First-principles data

* InNHBr (space group Pmn21): HSE06+D3 net magnetic moment μ 0.00 μB per atom
* Ta5Ge3 (space group I4/mcm): r2SCAN shear modulus G 108 GPa, elastic modulus (E) 276 GPa
* NaAg2Mg2Ga3S8 (space group P2), (021)-oriented surface: r2SCAN surface energy γ 0.47 J m⁻²
* LiSrYMg3N4 (space group P3m1): r2SCAN bulk elastic modulus 115 GPa
* ordered ZnTe0.5Se0.5 (space group R3m): HSE06 calculated band-gap energy 1.55 eV; vs lab value: ZnTe0.5Se0.5 (alloy, F-43m): band gap 2.12 eV
* Ca7BiCu16O32 (space group P-4): r2SCAN+U bulk elastic modulus 134 GPa
* La2TeO6 (space group P212121): r2SCAN electron self-trapping energy 0.84 eV, separation between the self-trapped electron level and the bottom of the conduction band 2.33 eV, self-trapping energy E_ST of an electron polaron on a metal or metalloid atom 0.84 eV
* CsLiO (space group P4/nmm), gap: G0W0: the Bethe-Salpeter equation (on r2SCAN's bands, from G0W0's gap) calculated first bright exciton energy (based on the G0W0 gap) 3.54 eV
* Cs2S6O19 (space group P-1): r2SCAN+rVV10 calculated band-gap energy 5.55 eV
* HfN2 (space group Pa-3): r2SCAN ρ_calc 10.26 g/cc, formation energy ΔE_cp relative to the most competing phases 511 meV per atom, cohesive energy per atom 6.26 eV atom⁻¹
* Ba6ZrO8 (space group Fm-3m): r2SCAN ρ_calc 5.54 g/cc, formation energy ΔE_cp relative to the most competing phases 57 meV per atom, cohesive energy per atom 5.70 eV atom⁻¹
* PbAs2O6 (space group P63/mcm): r2SCAN volume 12.7 Å^3/atom
* Zn2Ga4Cr3Te12 (space group C2/m): r2SCAN+rVV10 formation energy from the elements -0.45 eV atom⁻¹
* AgSb2Te3Cl (space group P21/m): r2SCAN+rVV10 equilibrium crystal shape (ECS) elongation 1.04, flatness of the Wulff polyhedron 1.29, Wulff area fraction of the main facet family 28 %, average surface energy γ_avg of the Wulff particle 0.33 J m⁻², energy of formation for a particle 5 nanometres in size -0.197 eV atom⁻¹, sphericity of the equilibrium crystal shape 0.91
* ThAl4C4 (space group P-3m1), (01-11)-oriented surface: r2SCAN VBM depth below vacuum 3.87 eV
* Ni5Be4Te (space group P4/nmm): r2SCAN formation energy from the elements -0.40 eV atom⁻¹
* MnCoPd2 (space group Fm-3m): r2SCAN max. atomic moment 4.15 μB, J_s 0.51 T, absolute spin polarisation at the Fermi level 33 %, FM stabilisation energy against the most favourable competing order -23 meV per magnetic atom
* NaMg2HfZr2 (space group P-6m2): r2SCAN+rVV10 volume 24.0 Å^3/atom
* HfO2 (space group P-3m1): r2SCAN+rVV10 ρ_calc 8.51 g/cc, formation energy ΔE_cp relative to the most competing phases 322 meV per atom, cohesive energy per atom 7.67 eV atom⁻¹; vs lab value: HfO2 (phase not stated): density 10 g/cm³, cohesive energy 7.815 eV per atom (heats of formation)
* Li2BiSbS4 (space group Pmn21): r2SCAN+D4 formation energy from the elements -0.82 eV atom⁻¹
* SrCaYRuO6 (space group Pc): r2SCAN net magnetic moment μ 0.00 μB per atom
* Mg3Pt6HgGa2 (space group P3): r2SCAN volume 16.2 Å^3/atom
* Rb2RuBr6 (space group Fm-3m): r2SCAN+rVV10 shear modulus G 10 GPa, elastic modulus (E) 25 GPa
* Na2Ca11Mg21Pt2O36 (space group Cm): PBE0 net magnetic moment μ 0.00 μB per atom
* Ga2AlSe2S2 (space group P63/mmc): r2SCAN+rVV10 net magnetic moment μ 0.00 μB per atom
* Li2CaNi3O8 (space group P4332): HSE06 calculated band-gap energy 2.95 eV
* Rb2Mg7Te8 (space group P-4m2): r2SCAN+rVV10 volume 34.5 Å^3/atom
* Cu19O20 (space group P-1): r2SCAN+U+rVV10 net magnetic moment μ 0.00 μB per atom
* BaSr2BiIBr2 (space group P4/mmm): HSE06 calculated minimum direct band gap 1.50 eV, calculated SOC-corrected band gap 1.17 eV, ρ_calc 4.47 g/cc, formation energy ΔE_cp relative to the most competing phases 55 meV per atom
* Zr3Pt (space group Pm-3n): r2SCAN ρ_calc 9.66 g/cc, formation energy ΔE_cp relative to the most competing phases 31 meV per atom, cohesive energy per atom 6.29 eV atom⁻¹, total density of states (TDOS) at E_F 1.21 per eV per atom
* TeF6 (space group R-3): r2SCAN+rVV10 ρ_calc 4.17 g/cc, cohesive energy per atom 3.34 eV atom⁻¹; vs lab value: TeF6 (phase not stated): density 4.006 g/cm³ (82 K, solidified gas)
* LiAgZn4Al2O8 (space group Pc): r2SCAN volume 11.6 Å^3/atom